Computed values

r2SCAN+rVV10 run on Al6 Pd5(010) (C2/m), film 12.6 angstroms in thickness (remark: doubtful: it includes the strain energy of another functional's geometry) finished: surface energy per unit area = 1.59 J/m²
r2SCAN+SOC run on Cl3 Rb1 Sr1(100) (Pnma), film 7.9 angstroms in thickness (remark: doubtful: it includes the strain energy of another functional's geometry) finished: surface energy per unit area = 0.29 J/m²
DFT-HSE06 run on Br6 Cs1 Mn1 Y1(11-20) (P312), film 14.0 angstroms in thickness finished: surface energy per unit area = 0.14 J/m²
DFT-r2SCAN run on Ca1 Co1 Ni1 Si2(100) (I-4m2), film 5.8 angstroms in thickness finished: surface energy per unit area = 1.65 J/m²
DFT-PBEsol run on As1 Fe1 Mn2(110) (F-43m), film 8.0 angstroms in thickness (remark: doubtful) finished: surface energy per unit area = 1.89 J/m²
WC run on Au1 Nb1 Rh1(110) (I4mm), film 7.1 angstroms in thickness (remark: doubtful: it includes the strain energy of another functional's geometry) finished: surface energy per unit area = 1.74 J/m²
DFT-HSE06 run on Pt1 Ru1(110) (P4/nmm), film 7.6 angstroms in thickness (remark: doubtful: it includes the strain energy of another functional's geometry) finished: surface energy per unit area = 2.78 J/m²
rev-vdW-DF2 run on Al1 Ga5 N3 Sb3(010) (Cm), film 16.7 angstroms in thickness (remark: doubtful: it includes the strain energy of another functional's geometry) finished: surface energy per unit area = 0.41 J/m²
DFT-r2SCAN run on Y2CuO4 (Cmce), (110) surface, 7.4 Å film finished: surface energy per unit area = 1.72 J/m²
r2SCAN+SOC run on Pd1 Pt2 Si4(10-11) (R-3m), film 9.9 angstroms in thickness (remark: doubtful: it includes the strain energy of another functional's geometry) finished: surface energy per unit area = 1.08 J/m²
DFT-PBEsol run on fluorite-type AuIn2(311), film 7.9 angstroms in thickness finished: surface energy per unit area = 0.86 J/m²
DFT-r2SCAN run on IrRhNi2Al4 (R-3m), (11-20) surface, 6.2 Å film finished: surface energy per unit area = 1.70 J/m²